Simulation summary

When tetragonal InN₃Sc₂ in I4/mmm (at 20 GPa) is calculated with revPBE0, the computed energy band gap is 2.23 eV.